First-principles data

formula & symmetry & case & method & remark & result \\
\hline
(11 11 -1)_1/(-1-11)_2 asymmetrical tilt boundary (Σ = 9, [1-10] axis) in f.c.c. iridium & - & - & r²SCAN & - & shortest Ir-Ir contact 2.38 Å \\
bare Cu(111) & - & tetrakis(tert-butoxo)hafnium adsorbed on a full inhibitor layer of ethanol (bound by EtOH → C2H5O* + ½ H2; 4.7 per nm²), 1.48 nm² cell & transition-state theory on optB88-vdW//r2SCAN+rVV10 & not checked against measurements; the inhibitors move aside, over an unknown barrier; with estimated vibrations & Arrhenius activation energy of molecular desorption at 250 °C 1.13 eV; log10 of the first-order rate constant for molecular desorption in s⁻¹ at 150 °C 7.4; log10 of the first-order rate constant for molecular desorption in s⁻¹ at 250 °C 10.0; log10 of the first-order rate constant for molecular desorption in s⁻¹ at 350 °C 11.7 \\
OH- and NH-covered beta-phase Si$_3$N$_4$(0001) (6.0 and 6.0 per nm², respectively) & - & C atom (in C8H25HfN4; bonded to 3 H and N; C-N 1.48 Å; one of 2 alike) of reacted Hf(NMe2)4 (turned into C8H25HfN4 (with H from the slab, on O)), coverage 0.67 per nm² & PBEsol ΔSCF on r2SCAN+rVV10 geometries & not checked against measurements; the surface is metastable, as it has a lower form; other products may be lower & C 1s binding energy shift relative to C bonded to 3 H and one N in gas-phase TDMAH 0.51 eV \\
a single Ru adatom at an A step (with a square microfacet), with Ti in every third site of its edge, of Ru(0001) & - & - & RPBE & the same calculation in r2SCAN+rVV10 missed its lab check on barriers; the adatom is metastable, as it's lower once it enters or rearranges the surface; the added element's arrangement is assumed & upper-terrace diffusion barrier (hopping) 0.713 eV; activation energy for adatom hopping along the foot of the step 1.092 eV; step-descent barrier by hopping, from the upper step edge 1.019 eV; E$_{ES}$ (hopping), descent saddle relative to terrace saddle 0.328 eV; activation energy for step descent via the exchange mechanism, starting at the upper edge 0.410 eV; saddle-point energy for step descent by exchange relative to the terrace-diffusion saddle point -0.281 eV \\
bare α-Al2O3(0001) & - & reaction Al(hfac)3* + 3 H* (on O) → Al vacancy holding 3 H + Al(hfac)3(g) at a top Al atom (originally bonded to 3 O), 1.37 nm² cell & RPBE//r2SCAN+rVV10 & not checked against measurements; a state may be metastable; crowded by its periodic images & E$_{des}$ of the etch product 0.66 eV \\
a-Si$_4$O$_5$N$_2$ & - & one CO2 molecule, at one cell's bottleneck, in a ring of 8 Si, 4 N and 4 O atoms, centred 1.93 Å from the nearest atom of the undisturbed glass, closest contact C to O 2.29 Å, at the transition state & r2SCAN+rVV10 & a learned potential made the glass; for the intact gas, which may also react with the glass & harmonic wavenumber ν̃ of the 7th highest guest mode in a rigid glass matrix 300 1/cm; harmonic wavenumber ν̃ of the 8th highest guest mode in a rigid glass matrix 180 1/cm \\
the CsCl-type RuSi(110) / 7 atomic planes of Ta-terminated rock-salt TaN(111) / CsCl-type RuSi(110) junction & - & listed from the bottom up, matched at 8:11:8 surface cells, strained by up to 3.6%, each crystal's close-packed rows turned from the last one's by 8° then 8° & PBEsol + Landauer transport & the same calculation in r2SCAN missed its lab check on sharp joins of pure metals; an idealized interface & area-normalized resistance 5.94 fΩ m²; average electron reflection coefficient 70.9 %; area-normalized Landauer conductance 0.1194 ×10¹⁵ S/m² \\
silanol-terminated SiO$_2$ (α-cristobalite, (101) face) with 4.9 single ≡Si–OH sites per nm² & - & C atom (in C6H16MoN3; bonded to N and 3 C) of the adsorbed product of the step O-Mo(NtBu)2(NMe2)* → O-Mo(NtBu)(NMe2)(NH)* + Me2C=CH2 (earlier: Mo(NtBu)2(NMe2)2 binds at O-H and loses NMe2 as HNMe2), coverage 0.61 per nm² & PBEsol ΔSCF on r2SCAN+rVV10 geometries & not checked against measurements; the product may have lower forms & core-level C 1s binding-energy shift (relative to C bonded to N and 3 C in gaseous Mo(NtBu)2(NMe2)2) 0.58 eV \\
amorphous In-Ga-Zn oxide (In:Ga:Zn = 2:3:1) & - & In atom (neighbours O at 2.05, 2.09, 2.17, 2.22 and 2.23 Å; nearest metal Ga at 3.08 Å; 4.29 Å from the defect) at an O vacancy (charge +1; the missing O was bonded to 2 Ga and 1 Zn; nearest metals Ga at 1.8 Å, Ga at 1.8 Å, Zn at 2.7 Å, Ga at 3.5 Å and Zn at 3.5 Å) & r²SCAN & a learned potential made the glass; this form is never the stable one in HSE06 & atomic s spin population ρ$_s$ in the PAW sphere -0.001 electrons; p spin population ρ$_p$ inside the atom's PAW sphere -0.002 electrons; local d spin magnetization in the PAW sphere 0.000 electrons \\
gaseous CuCl(NH3) & - & name: amminechlorocopper & ωB97M-V//ωB97X-D3(BJ) & not checked against measurements & E(neutral) − E(anion) with both at the neutral equilibrium geometry 0.16 eV; EA_ad 0.21 eV; VDE of the anion 0.20 eV \\
O-site F in amorphous In-Ga mixed oxide ([In]:[Ga] = 1:2) & - & at an O site originally bonded to Ga at 1.87 Å, Ga at 1.88 Å, Ga at 2.04 Å & HISS & a learned potential made the glass; not checked against measurements; one site in one model & O vacancy filling energy relative to ½F$_2$ (q = 0 empty, q = +1 filled, E$_F$ at the CBM, negative if exothermic) -4.49 eV; O vacancy filling energy relative to ½F$_2$ (q = +2 empty, q = +1 filled, E$_F$ at the CBM, negative if exothermic) -4.80 eV \\
rutile SnO$_2$ & No. 136 & F interstitial migration, path: the lowest for long-range travel along one line, charge +1 & HSE06 & a rival form or path lies close; not checked against measurements & lowest eigenvalue of the saddle-point elastic dipole tensor relative to the orientation-averaged ground state (positive for lattice expansion) -7.8 eV; ΔP$_2$ (ΔP$_1$ ≤ ΔP$_2$ ≤ ΔP$_3$), principal values of the saddle-point elastic dipole minus the orientation-averaged ground-state dipole, positive = expansive -0.3 eV; max. principal value of the migration dipole tensor, transition state minus orientational average of the ground state (> 0 for expansion) 9.6 eV \\
Mo(CH3C(CH2)(CH3)N)((CH3)3CN)(N(CH3)2)2 adsorbed on Mo(321) & - & - & rev-vdW-DF2 & some starts fell apart, so it may be short-lived & minimum Mo(ads)-Mo(surf) bond distance 2.81 Å; d(C_ads–Mo_surf), shortest 2.37 Å; d(N_ads–Mo_surf), shortest 1.95 Å; d(H_ads–Mo_surf), shortest 2.16 Å; largest C-C bond length inside the adsorbate 1.56 Å; maximum Mo-N bond length within the adsorbate 2.27 Å \\
diamond cubic Si & - & Si$_{i}$-Sb$_{Si}$, charge 0, spin 1/2, about Cs symmetry, nucleus: Si with 4 Si at 2.33 to 2.36 Å, 5.25 Å from the atom with the most spin, mean of 2 alike & HSE06 & the isotropic part lacks core polarization & ²⁹Si principal hyperfine coupling constant (smallest in magnitude) -18.6 MHz; ²⁹Si hyperfine parameter A$_2$ (principal values ordered by magnitude) -18.9 MHz; largest-magnitude principal component of A(²⁹Si) -23.4 MHz \\
Mg$_2$Ir$_5$GeB$_2$ & No. 127 & r2SCAN structure & r2SCAN + Boltzmann transport with a constant mean free path & this method missed its lab check; a component's sign depends on the scattering that is assumed; the bands' parts of the mean Hall coefficient nearly cancel, so unequal scattering could change even its sign; so anisotropic that a polycrystal's value can lie far from the mean & ordinary Hall coefficient R$_0$ at 295 K in a weak field parallel to a (negative for electron-like carriers) 3.87 ×10⁻¹⁰ m³/C; low-field ordinary R$_H$ (295 K, H ∥ c) -5.12 ×10⁻¹⁰ m³/C; orientationally averaged weak-field ordinary Hall coefficient at 295 K 0.875 ×10⁻¹⁰ m³/C \\
amorphous InGaZnO4 & - & reaction In-O + H2O → In-OH + H-O of one molecule with one In-O bond, at one 2.09 Å bond picked as typical, with the attacked In bonded to 5 O, and the leaving O to 1 Ga, 1 Zn and 1 In at angles of 102° and 137° to the bond & r2SCAN on r2SCAN+rVV10 geometries & barely checked against measurements; a learned potential made the glass; other bonds change too; probably about 0.2 eV too low, to judge by coupled cluster on molecules; the search is unsure in glasses with a metal; includes the molecule's move from another atom, where it may react more easily; the attacked bond doesn't fully break & activation energy E$_a$ from the lowest-energy pre-reaction state at the bond 1.50 eV \\
gas-phase dissociation ZnMePh⁻ → ZnMe + Ph⁻ & - & - & ωB97M-V//ωB97X-D3(BJ) & not checked against measurements; the ion is at best metastable & dissociation energy D_0 2.13 eV \\
amorphous Al$_2$O$_3$/amorphous InGaZnO$_4$ heterostructure & - & In atom (bonded to 5 O at 2.10 to 2.21 Å; 6.6 Å into the amorphous InGaZnO4 from the interface) in a stack & HSE06 & one small model of the interface & ground-state In partial charge from intrinsic atomic orbitals 1.21 e \\
CH3NC(CH3)NCH2 adsorbed on Rh(111) & - & - & detailed balance with unit sticking on r2SCAN+rVV10//rev-vdW-DF2 & the same calculation in rev-vdW-DF2 missed its lab check on binding energies; the slab's lower magnetic state isn't used & common logarithm of the desorption rate coefficient k$_{des}$ in s⁻¹ at 200 °C -17.0; common logarithm of the desorption rate coefficient k$_{des}$ in s⁻¹ at 300 °C -10.8; common logarithm of the desorption rate coefficient k$_{des}$ in s⁻¹ at 400 °C -6.4 \\
N_O substitution in the TiN(001)/amorphous Ta$_2$O$_5$/TiN(001) sandwich & - & 2.1 Å from the electrode's outer plane at interface 1, at a site bonded to 2 Ta + 1 Ti, 8.6×10¹³ per cm² & GGA-PBEsol & one site in one model & number of electrons transferred from the defect to the electrode (Bader) -0.27; Bader partial charge of N -1.44 e \\
amorphous Si2N2O with 1.7 NH2, 3.4 OH and 3.4 NH per nm² & - & reaction O-[C3H9Si]* + MoO2Cl2 → O-MoOCl2(O[C3H9Si])* at a full inhibitor layer of (dimethylamino)trimethylsilane (bound by SiMe3(NMe2) + H* → SiC3H9* + C2H7N; 2.5 per nm²), less one molecule per cell,, 1.18 nm² cell & rev-vdW-DF2//r2SCAN+rVV10 & not checked against measurements; an unconfirmed saddle; its edge-sharing tetrahedra may be unusually reactive; one patch of a glass that a learned potential made; the slab has a lower form & E$_{TS}$ − E(separated reactants) 1.24 eV; activation barrier from the adsorbed state 2.13 eV \\
an adlayer of atomic Cl on Si-terminated NbSi2(10-12) & - & 1.53 nm² cell & RPBE//rev-vdW-DF2 & not checked against measurements; the surface itself rearranges & ΔE$_f$ per adsorbate at 6.5 nm^-2 vs. Cl$_2$(g), mean -1.79 eV; ΔE$_f$ per adsorbate at 7.8 nm^-2 vs. Cl$_2$(g), mean -1.63 eV; ΔE$_f$ per adsorbate at 9.1 nm^-2 vs. Cl$_2$(g), mean -1.47 eV; ΔE$_f$ per adsorbate at 11.1 nm^-2 vs. Cl$_2$(g), mean -1.29 eV \\
monoclinic HfO2 & P21/c & As on O's site, on the O site with 3 Hf neighbours at a mean 2.08 Å, net spin 0 μB at charge +5 and 1 μB at charge +4, in a metastable form at charge +4 & r²SCAN & it has rearranged away from the named sites; one charge is never the lowest (negative U); such energies were too low in their lab check & photon energy of vertical emission on electron capture at charge +5, if radiative 1.60 eV \\
the gas-phase reaction BH → B + H & - & - & ωB97M(2)//PBE0-D3(BJ) & not checked against measurements & BDE at 298 K 343.2 kJ mol⁻¹ \\
gaseous WClBr2 & - & name: dibromochlorotungsten & B2GP-PLYP-D3(BJ)//ωB97X-D3(BJ) & the doublet is spin-contaminated, so the true gap may differ much & ΔE$_{el}$(quartet → doublet) 0.53 eV \\
A-La$_2$O$_3$ & - & V$_{O}$ defect, on the O site with 4 La neighbours at a mean 2.39 Å, net spin 1 μB at charge -1 and 2 μB at charge -2, in a metastable form at charge -1 & HISS & one charge is never the lowest (negative U); the spin is unsure; the host also self-traps holes; such values missed their lab check & vertical emission energy for recombination of a valence band hole with the defect in charge state -2 4.63 eV \\
wurtzite GaN & No. 186 & H$_{i}$-F$_{i}$, charge 0, Cs symmetry, local vibrational mode: the 2nd highest of 8, a bend or wag of H across its bond to N & HSE06 at r2SCAN's lattice & - & harmonic wavenumber ν̃ 1015 1/cm \\
Ce-alloyed polar Pca2₁ ZrO$_2$ with Ce on 12.5% of cation sites & - & (111) film at +2% biaxial strain, one quasi-random Zr28Ce4O64 cell, single domain, axis 1 the long one and 3 along the polarization as counted from fluorite & GGA-PBEsol & not checked against measurements & elastic stiffness constant C$_{11}$ 275 GPa; elastic stiffness constant C$_{22}$ 349 GPa; elastic stiffness constant C$_{33}$ 349 GPa; elastic stiffness constant C$_{23}$ 119 GPa; elastic stiffness constant C$_{13}$ 87 GPa; elastic stiffness constant C$_{12}$ 106 GPa \\
O-site F in amorphous Ga-Zn mixed oxide ([Ga]:[Zn] = 2:1) & - & at an O site originally bonded to Zn at 1.93 Å, Ga at 1.93 Å, Ga at 1.95 Å, Zn at 2.08 Å, Fermi level at the conduction band minimum, against ½F2 and ½O2 & DD-PBE0 & a learned potential made the glass; not checked against measurements; one site in one model; may include the glass's own relaxation & ΔE$_f$ (charge +1) 0.44 eV; ΔE$_f$ (charge -1) -0.33 eV \\
dissociation of adsorbed Mo(NH$_3$)(OH) into adsorbed MoO(NH$_3$) and H on Mo/N-terminated β-Mo$_2$N(001) & - & - & optB88-vdW//rev-vdW-DF2 & the same calculation in rev-vdW-DF2 missed its lab check & intrinsic activation energy of the surface step, from the adsorbed reactant 0.99 eV \\
amorphous In-Ga-Zn oxide (In:Ga:Zn = 3:1:2) & - & O atom (of a hydroxyl; neighbours In at 2.14 Å (which has 6 O), In at 2.19 Å (6 O); H at 0.979 Å; 0.98 Å from the defect) at interstitial H (charge -1; as a hydroxyl; nearest metals Zn at 2.2 Å, In at 2.4 Å, In at 2.6 Å, In at 2.7 Å and Ga at 3.0 Å) & r2SCAN ΔSCF & a learned potential made the glass; metals trap two of the electrons, and in HSE06 such forms are almost never as stable as charge +1; without the cell's charged background, about 0.2 eV higher per unit of positive charge & O 1s XPS binding energy shift vs. the mean over O atoms in the defect-free film 0.51 eV \\
threefold-coordinated As with a dangling bond, bonded to one As, one Ga and one In, near the interface of Al$_2$O$_3$ on the As-terminated In$_{0.5}$Ga$_{0.5}$As(001) surface & - & 1.3 Å into the In0.5Ga0.5As from interface 2, the lower As-terminated (001) face of In0.5Ga0.5As against Al2O3 & HSE06 & one site in one model; a metastable level; the defect moves or rebonds away from this site; this method failed its lab check on Si and SiC & energy of the +1/0 transition level relative to the valence-band edge of In$_{0.5}$Ga$_{0.5}$As 0.00 eV; distance below the In$_{0.5}$Ga$_{0.5}$As CBM of the Fermi level at which charge states +1 and 0 have equal formation energy 0.52 eV; +1/0 CTL referenced to the VBM of amorphous Al$_2$O$_3$ 3.58 eV; CTL (+1/0) depth below the a-Al$_2$O$_3$ CBM 1.86 eV \\